Crystal; Space group; System; Method; Remark; Result
c-Si (Fd-3m) containing 1.5×10²¹ In atoms per cm³ on lattice sites (3.12 at.%); -; periodic array of neutral dopants, at the undoped r2SCAN lattice, no spin-orbit coupling; HSE06 on r²SCAN geometries; not checked against measurements; "rigid-band Fermi energy measured downward from the valence band edge of the dopant-free host at matched hole density 0.394 eV; rigid-band DOS at E_F of the host at the same p-type carrier concentration 6.3e+21 per eV per cm³"
gas-phase dissociative ionization e⁻ + WF5(OSiMe3) → WF4(OSiMe3)⁺ + F + 2 e⁻; -; -; B2GP-PLYP-D3(BJ)//ωB97X-D3(BJ); not checked against measurements; thermodynamic threshold energy at 0 K 12.28 eV
the second transition state in the aqueous cleavage of the Si-Si bond of Si(OH)3-SiH3 (a cluster model of silicon) by water (helped by ethylenediamine); -; "3 further explicit waters, etchant at 1 mol/L, associative path; at this point: Si-Si breaks"; ωB97M-V/SMD//B3LYP-D4; -; "Wiberg bond index of the Si–Si bond to the leaving group 0.40; IAO net charge q(Si) of the central atom 1.78 e; IAO atomic charge on the departing Si atom -0.17 e"
O interstitial near the SiO2/Si3N4 interface; -; 2.4 Å into the amorphous Si3N4 from interface 1, bonded to 2 Si at charge 0, bonded to 2 Si at charge -2; DFT-HSE06; "one site in one model; a metastable level; this method missed its lab check"; "thermodynamic transition level ε(0/-1) relative to the valence band maximum of amorphous Si3N4 2.37 eV; (0/-1) charge transition level below the CBM of amorphous Si3N4 2.07 eV; thermodynamic transition level ε(0/-1) relative to the valence band maximum of amorphous SiO2 4.79 eV; (0/-1) charge transition level below the CBM of amorphous SiO2 2.69 eV; thermodynamic transition level ε(-1/-2) relative to the valence band maximum of amorphous Si3N4 1.48 eV; (-1/-2) charge transition level below the CBM of amorphous Si3N4 2.97 eV"
HfSiO4 on (001) silicon; -; "Si atom (bonded to 3 Si at 2.37 to 2.42 Å; 0.0 Å from the defect's centre; 0.2 Å into the Si from the interface) at a Si dangling bond (backed by three Si) (charge -1; 0.2 Å into the Si from the interface) in a stack"; PBEsol ΔSCF on HSE06 geometries; "atoms' shifts narrowly missed their lab check; one small model of the interface; the frozen core made Si's shifts 12% too large in test molecules"; "Si 2p chemical shift relative to the same atom in the absence of the defect -1.16 eV; initial-state Si 2p binding energy shift relative to the same atom in the defect-free structure -0.89 eV; contribution of final-state screening to the silicon 2p XPS shift compared with the same atom without the defect -0.27 eV"
InGaZnO4; P2/m, monoclinic; vacancy-hafnium pair (V_Zn–Hf_In), Ga and Zn ordered in rows, charge 0, spin 1/2, on the In site with 6 O at a mean 2.19 Å, about C1 symmetry, nucleus: O with 1 Hf at 2.00 Å and 2 In at 2.11 Å, 3.06 Å from the atom with the most spin; DFT-HSE06; "this charge is never the stable one; the sign means little, as η is near 1"; "¹⁷O nuclear quadrupole coupling e²Qq/h 3.27 MHz; EFG asymmetry parameter η 0.95"
WAl4; Cm, monoclinic; r2SCAN structure, axes c < a < b; HSE06 + Boltzmann transport with a constant relaxation time; "the same calculation in r2SCAN missed its lab check on Hall coefficients for a constant mean free path; the mean Hall coefficient's sign depends on the scattering that is assumed; so anisotropic that a polycrystal's value can lie far from the mean"; ordinary ⟨R_H⟩ (295 K, B → 0, orientation average) -5.46 ×10⁻¹⁰ m³/C
acac-release step BHOC(CH3)(CHC(CH3)(O))* ⟶ acac* + BH* at the Co(0001) surface; -; acac: acetylacetonate; rev-vdW-DF2; this method missed its lab check; barrier height from the adsorbed reactant to the transition state 1.13 eV